First-principles data

With PET-OMat-S (machine-learned potential), we obtain for Zr2V3Zn [R-3m] a transverse elastic wave velocity in the polycrystal of 2.100 km/s and a Debye characteristic temperature from elastic data of 276.5 K. With revPBE+D3(BJ), we obtain for K<sub>2</sub>BrCl [P4/mmm, no. 123] a computed VBM–CBM gap of 5.1 eV.